According to r²SCAN, Zn2InPSe2 (space group Imm2) has an electronic contribution to the dielectric constant from r2SCAN of 7.48. At the r²SCAN level, rubidium niobate (space group R3m) shows an electronic contribution to the dielectric constant from r2SCAN of 4.68.